Simulation summary

At the r2SCAN+U level, trigonal FeMn₁₃O₂₂Si₂ in P3̄m1 shows an energy of formation of -2.15 eV/atom. At the r2SCAN meta-GGA level, scheelite-type potassium tetraoxotechnetate(VII) in I4₁/a shows a distance to the next valence band of 0.00 eV. At the r2SCAN+U level, CuMnVO4 in Cmcm shows an electron mass (along c) of 4.8 m_e, an electron mass (along a) of 11 m_e and an electron mass (along b) of 23 m_e. According to r2SCAN+rVV10, rhombohedral AgBa₃NbS₆ in R3̄c has a nearest neighbours (Nb–S) of 2.48 Å, a nearest neighbours (Ag–S) of 2.81 Å and a nearest neighbours (Ba–S) of 3.15 Å. At the r2SCAN meta-GGA level, cubic AgPd₅Se₈ in F4̄3m shows an energy of formation of -0.29 eV/atom. At the r2SCAN meta-GGA level, monoclinic B₂BaCuO₅ in C2 shows a nearest neighbours (B–O) of 1.35 Å, a nearest neighbours (Cu–O) of 1.92 Å and a nearest neighbours (Ba–O) of 2.70 Å. At the r2SCAN+U level, orthorhombic ClF₆Pu₂ in Immm shows a colour CIELAB (L*) of 36, a colour CIELAB (a*) of 0.00, a colour CIELAB (b*) of 2 and a colour CIELAB (C*) of 2. According to r2SCAN+rVV10, monoclinic FrS₂V in C2/c has a hole mass (along c) of 2.0 m_e and a hole mass (normal to the bc plane) of 12 m_e. At the r2SCAN+rVV10 level, orthorhombic Ag₂FeSe₄Sn in Pmn2₁ shows a bulk modulus of 53 GPa. At the r2SCAN meta-GGA level, hexagonal CGeTaTi in P6₃mc shows a mean interband ε2 from 800 to 2500 nm of 30. According to r2SCAN meta-GGA, tetragonal Co₂PtY₃ in P4/mmm has an elastic constant (C11) of 165 GPa, an elastic constant (C12) of 54.6 GPa, an elastic constant (C13) of 51.3 GPa, an elastic constant (C33) of 163 GPa, an elastic constant (C44) of 45.0 GPa and an elastic constant (C66) of 50.5 GPa. According to r2SCAN meta-GGA, monoclinic calcium hexaborate in P2₁/c has an energy of formation of -2.73 eV/atom. At the r2SCAN+rVV10 level, monoclinic C₈H₆ClFO₃ in P2₁ shows an energy of formation of -0.47 eV/atom. According to HSE06 hybrid DFT, triclinic LaN₃O₃SrTa₂ in P1 has a theoretical band gap of 2.06 eV. According to r2SCAN meta-GGA, tetragonal As₄CaCu₈ in I4/m has a mean interband ε2 from 800 to 2500 nm of 19. According to r2SCAN meta-GGA, trigonal CaO₆SeV in P3̄1c has a shear modulus of 54.7 GPa, a Young's modulus of 143 GPa, a Poisson ratio of 0.30, a density of 4.15 g/cm³, a hydrostatic bulk modulus of 108 GPa and a universal anisotropy index of 1.4.